Calculated properties

- titanium molybdenum nitride TiMoN₂ (P-3m1), (10-10)-oriented surface, film 4.9 angstroms in thickness: PBEsol surface energy 2.12 J/m2
- zinc-blende cadmium(II) selenide, (110)-oriented surface, film 6.4 angstroms in thickness: PBEsol ionization energy 5.62 eV; vs expt.: CdSe (phase not stated): ionisation energy 6.62 eV (single crystal, (110) face, 1x1 surface)